According to DFT-HSE06, D022 TaAl3 (+2% biaxial strain parallel to (001)) has a density of states within about 0.2 eV of the Fermi level of 0.109 states/eV per atom, an energy relative to the unstrained cell of 13.02 meV/atom and a mean in-plane stress, positive in tension of 6.365 GPa.

At the DFT-HSE06 level, strontium lutetium zinc silicide (SrLuZn2Si2) in P-3m1 shows a density of states within about 0.2 eV of the Fermi level of 0.376 states/eV per atom.

At the DFT-PBEsol level, intermetallic BaPt5 in P6/mmm (remark: doubtful) shows a density of states within about 0.2 eV of the Fermi level of 0.708 states/eV per atom.

At the AM05 level, intermetallic Mn4Fe in I4/m (at p = 6 GPa) shows a density of states within about 0.2 eV of the Fermi level of 1.430 states/eV per atom, a spin polarisation near the Fermi level of 38.25 % and a largest spin moment on one atom of 2.058 μB.

According to r2SCAN+SOC, Cu3AsTe2Se2 in C2 ([001] axis strained uniaxially by +2%) has a density of states within about 0.2 eV of the Fermi level of 0.285 states/eV per atom.

According to DFT-PBEsol, intermetallic Ce2Ru2Zn in Immm (in the La2Ru2Zn lattice) has a density of states within about 0.2 eV of the Fermi level of 1.801 states/eV per atom.

According to DFT-PBEsol, NbW2RuN4 in P3m1 has a density of states within about 0.2 eV of the Fermi level of 0.483 states/eV per atom, a shear modulus (Hill average) of 132.4 GPa, a Young's modulus (Hill average) of 349.1 GPa, an elastic constant C11 of 525.9 GPa, an elastic constant C12 of 228.7 GPa and an elastic constant C13 of 189.4 GPa.

At the DFT-HSE06 level, Heusler Co2MnGa ([111] axis strained uniaxially by +4.5%) shows a density of states within about 0.2 eV of the Fermi level of 0.252 states/eV per atom, a spin polarisation near the Fermi level of 0.03 % and a largest spin moment on one atom of 4.053 μB. When unstrained Co2MnGa (L21, Fm-3m) is measured, the ordered moment is 3 μB (for Mn).

At the HSE03+SOC level, intermetallic HfV2Ga4 in I4/mmm shows a density of states within about 0.2 eV of the Fermi level of 0.272 states/eV per atom.

According to rMS-RPBEl, strontium nickel ruthenium germanide (SrNiRuGe2) in I-4m2 (-3% biaxial strain parallel to (001)) has a density of states within about 0.2 eV of the Fermi level of 0.322 states/eV per atom, an energy relative to the unstrained cell of 18.49 meV/atom and a mean in-plane stress, positive in tension of -5.025 GPa.

At the DFT-PBEsol level, ScAuGaAl4 in P4/mmm shows a density of states within about 0.2 eV of the Fermi level of 0.381 states/eV per atom.

At the DFT-PBEsol level, tungsten iron cobalt silicide (WFeCoSi) in F-43m shows a density of states within about 0.2 eV of the Fermi level of 1.019 states/eV per atom, a mean Fermi velocity of 2.336 10⁵ m/s, a spin polarisation near the Fermi level of -24.98 %, a shear modulus (Hill average) of 62.69 GPa, a Young's modulus (Hill average) of 174.6 GPa and an elastic constant C11 of 304.8 GPa.